Computed values

compound; system; method; remark; result
gaseous AlF(OH)2; name: fluorodihydroxoaluminium; CCSD(T)//ωB97X-D3(BJ); not checked against measurements; "VIE 12.54 eV; first adiabatic ionization energy 11.65 eV; adiabatic electron affinity 0.28 eV; E(neutral) − E(anion) at the anion's equilibrium geometry 1.29 eV"
gaseous LaCp2; name: bis(cyclopentadienyl)lanthanum; B2GP-PLYP-D3(BJ)//ωB97X-D3(BJ); not checked against measurements; "VIE 4.56 eV; first adiabatic ionization energy 4.60 eV; vertical electron affinity (VEA) 0.33 eV"
gaseous CrO2I2; name: diiododioxochromium; CCSD(T)//ωB97X-D3(BJ); not checked against measurements; VIE 9.96 eV
gaseous SiF2(OiPr); name: difluoro(isopropoxo)silicon; CCSD(T)//ωB97X-D3(BJ); not checked against measurements; "VIE 9.17 eV; first adiabatic ionization energy 7.55 eV; vertical electron affinity (VEA) 1.17 eV; adiabatic electron affinity 2.07 eV; E(neutral) − E(anion) at the anion's equilibrium geometry 3.01 eV"
gaseous SH(OEt); name: ethoxohydridosulfur; ωB97M-V//ωB97X-D3(BJ); not checked against measurements; "VIE 9.43 eV; first adiabatic ionization energy 8.65 eV; adiabatic electron affinity 0.23 eV"
gaseous TaBr2; name: tantalum dibromide; CCSD(T)//ωB97X-D3(BJ); "not checked against measurements; a ground state's spin is unsure"; "VIE 7.88 eV; first adiabatic ionization energy 7.66 eV; vertical electron affinity (VEA) 1.62 eV; adiabatic electron affinity 1.78 eV; E(neutral) − E(anion) at the anion's equilibrium geometry 1.82 eV"
gaseous AlH2(NMe2); name: (dimethylamido)dihydridoaluminium; ωB97M-V//ωB97X-D3(BJ); -; VIE 8.54 eV
gaseous Rh(OH)2; name: dihydroxorhodium; r2SCAN-D4//ωB97X-D3(BJ); not checked against measurements; "VIE 9.00 eV; vertical electron affinity (VEA) 1.77 eV; adiabatic electron affinity 1.95 eV; E(neutral) − E(anion) at the anion's equilibrium geometry 2.09 eV"
gaseous MoCl2; name: molybdenum dichloride; PBE0-D3(BJ)//ωB97X-D3(BJ); not checked against measurements; "VIE 8.83 eV; first adiabatic ionization energy 8.64 eV; vertical electron affinity (VEA) 1.72 eV; adiabatic electron affinity 2.38 eV; E(neutral) − E(anion) at the anion's equilibrium geometry 2.78 eV"
gaseous C6H5I; name: iodobenzene; ωB97M-V//ωB97X-D3(BJ); -; "VIE 8.75 eV; first adiabatic ionization energy 8.64 eV"
gaseous MoCl2(NCMe); name: (acetonitrile)dichloromolybdenum; r2SCAN-D4//ωB97X-D3(BJ); not checked against measurements; "VIE 8.26 eV; adiabatic IE with rearrangement upon ionization 7.55 eV; vertical electron affinity (VEA) 1.20 eV"
gaseous YHEt2; name: diethylhydridoyttrium; B2GP-PLYP-D3(BJ)//ωB97X-D3(BJ); not checked against measurements; "VIE 8.00 eV; adiabatic IE with rearrangement upon ionization 7.23 eV; AEA (anion rearranges) 0.53 eV; vertical detachment energy of the rearranged anion 0.86 eV"
gaseous Si(NC4H8); name: (pyrrolidino)silicon; ωB97M-V//ωB97X-D3(BJ); not checked against measurements; "VIE 6.20 eV; first adiabatic ionization energy 6.09 eV"
gaseous MgCl(NCO); name: chloro(isocyanato)magnesium; r2SCAN-D4//ωB97X-D3(BJ); not checked against measurements; "VIE 10.23 eV; first adiabatic ionization energy 10.20 eV; vertical electron affinity (VEA) 0.57 eV; adiabatic electron affinity 1.25 eV; E(neutral) − E(anion) at the anion's equilibrium geometry 2.04 eV"
gaseous TiMe4; name: tetramethyltitanium; ωB97M-V//ωB97X-D3(BJ); not checked against measurements; "VIE 9.53 eV; adiabatic IE with rearrangement upon ionization 7.04 eV; vertical electron affinity (VEA) 0.26 eV; adiabatic electron affinity 0.82 eV; E(neutral) − E(anion) at the anion's equilibrium geometry 1.19 eV"
gaseous Ti(vinyl)Cl3; name: trichloro(vinyl)titanium; ωB97M-V//ωB97X-D3(BJ); not checked against measurements; "VIE 10.55 eV; vertical electron affinity (VEA) 2.06 eV; adiabatic electron affinity 2.60 eV; E(neutral) − E(anion) at the anion's equilibrium geometry 3.01 eV"
gaseous GeF3I; name: trifluoroiodogermane; r2SCAN-D4//ωB97X-D3(BJ); this method's mean absolute error is over its lab check's limit; VIE 10.97 eV
gaseous GeOF; name: fluorooxogermanium; ωB97M-V//ωB97X-D3(BJ); "not checked against measurements; spin-contaminated"; VIE 11.21 eV
gaseous Ir(PF3)4; name: tetrakis(trifluorophosphine)iridium; B2GP-PLYP-D3(BJ)//ωB97X-D3(BJ); not checked against measurements; "VIE 8.18 eV; first adiabatic ionization energy 6.99 eV; vertical electron affinity (VEA) 3.03 eV; adiabatic electron affinity 4.09 eV; E(neutral) − E(anion) at the anion's equilibrium geometry 5.10 eV"
gaseous AlBr3(NHMe2); name: tribromo(dimethylamine)aluminium; r2SCAN-D4//ωB97X-D3(BJ); not checked against measurements; "VIE 9.26 eV; first adiabatic ionization energy 9.12 eV; adiabatic electron affinity 0.21 eV; E(neutral) − E(anion) at the anion's equilibrium geometry 1.88 eV"
gaseous InCl2(OSiH3); name: dichloro(siloxo)indium; ωB97M-V//ωB97X-D3(BJ); not checked against measurements; "VIE 11.08 eV; vertical electron affinity (VEA) 1.00 eV; adiabatic electron affinity 2.39 eV; E(neutral) − E(anion) at the anion's equilibrium geometry 3.53 eV"
gaseous OsOCl; name: chlorooxoosmium; CCSD(T)//ωB97X-D3(BJ); not checked against measurements; "VIE 9.38 eV; vertical electron affinity (VEA) 2.05 eV; adiabatic electron affinity 2.42 eV; E(neutral) − E(anion) at the anion's equilibrium geometry 2.97 eV"
gaseous MoF(OH); name: fluoro(hydroxo)molybdenum; r2SCAN-D4//ωB97X-D3(BJ); not checked against measurements; "VIE 8.34 eV; first adiabatic ionization energy 7.82 eV; vertical electron affinity (VEA) 0.57 eV"
gaseous Rh(hfac)(CO); name: carbonyl(hexafluoroacetylacetonato)rhodium; B2GP-PLYP-D3(BJ)//ωB97X-D3(BJ); not checked against measurements; "VIE 8.77 eV; first adiabatic ionization energy 8.60 eV; vertical electron affinity (VEA) 2.29 eV; adiabatic electron affinity 2.62 eV; E(neutral) − E(anion) at the anion's equilibrium geometry 3.23 eV"